DFT results

Q: What does SCAN give for tungsten rhenium sulfide (WReS4) (P-3m1) (remark: doubtful)?
A: The electronic density of states near the Fermi level (within about 0.4 eV) is 0.413 states/eV per atom.

Q: What does PBE+D3(BJ) give for NbReS2Te2 (Pm)?
A: The electronic density of states near the Fermi level (within about 0.4 eV) is 0.450 states/eV per atom.

Q: What does r²SCAN give for CdCoO2 (Cmmm) (remark: doubtful)?
A: The electronic density of states near the Fermi level (within about 0.4 eV) is 0.624 states/eV per atom.

Q: What does GGA-PBEsol give for Ga2ScB3P6 (P3m1) (remark: doubtful)?
A: The electronic density of states near the Fermi level (within about 0.4 eV) is 0.239 states/eV per atom.

Q: What does PBE+D3(BJ) give for tantalum tungsten molybdenum sulfide (Ta2WMoS8) (Pmm2) (+0.8% uniaxial strain along [100])?
A: The electronic density of states near the Fermi level (within about 0.4 eV) is 0.410 states/eV per atom, the strain energy is 0.692 meV/atom and the σ (uniaxial, tension positive) is 1.634 GPa.

Q: What does r²SCAN give for Mo6SbSe8 (R-3) (on the lattice of Mo6SbS8)?
A: The electronic density of states near the Fermi level (within about 0.4 eV) is 0.328 states/eV per atom.

Task: estimate the LDA result for hafnium zirconium niobium oxide (HfZrNb2O8) (P-4m2) (remark: doubtful).
Answer: electronic density of states near the Fermi level (within about 0.4 eV) 0.510 states/eV per atom

Task: estimate the GGA-PBEsol result for intermetallic La2ScIn9 (P-3m1) (+3% biaxial strain in the (0001) plane, other dimensions held).
Answer: electronic density of states near the Fermi level (within about 0.4 eV) 0.521 states/eV per atom and average in-plane normal stress (+ tensile, − compressive) 3.564 GPa